Computed values

Co2Pt2Cu3 (R3m, rhombohedral), Ni atom occupying a Pt lattice site (NiPt) (next to 3 Co, 3 Cu and 6 Pt), doped with 12.5% nickel by r2SCAN+rVV10 → density of states within about 0.4 eV of the Fermi level 0.653 states/eV per atom, spin polarisation near the Fermi level -47.05 %, net spin moment of the cell 16.77 μB, largest spin moment on one atom 2.065 μB
IrGa2 (P-62m, hexagonal), neutral Ga monovacancy (VGa) (13-fold site), 27-atom supercell by hybrid DFT (HSE06) → density of states within about 0.4 eV of the Fermi level 0.249 states/eV per atom
SbAs2Se6 (C2/c, monoclinic), (010) surface, 10.4-Å-thick slab by DFT-PBEsol → mean distance to the nearest neighbour 2.489 Å, distance between the film's outermost nuclei 10.32 Å, shortest distance between two atoms 2.330 Å
KBaHgSb (F-43m, cubic) by DFT (r2SCAN) → volume 36.0 Å³ per atom
silver aluminum diselenide (AgAlSe2) (P42/m, tetragonal), Cd atom occupying an Al lattice site (CdAl), 1/8 substitution by DFT (r2SCAN) → substitution energy 2.32 eV
Hf3ZrS7Te (P3m1, trigonal), Se atom occupying a S lattice site (SeS) (site 4 of 7), 1/28 substitution by r2SCAN+D3(BJ) → lattice constant a 3.674 Å, mean distance from the doped site to its 3 nearest neighbours 2.670 Å, change in volume per atom 0.434 %
ZrTiSi (I4/mmm) by DFT (LDA) (remark: doubtful: it includes the strain energy of another functional's geometry) → formation energy -0.82 eV per atom
magnesium germanium diphosphide (MgGeP2) (I-42d, tetragonal), As atom occupying a Ge lattice site (AsGe), 1/8 substitution by r2SCAN+rVV10 → calculated widest gap near the Fermi level 1.063 eV, calculated gap between filled and empty levels 0.000 eV; vs experimental value: undoped MgGeP2 (sphalerite, F-43m): band gap = 2.0 eV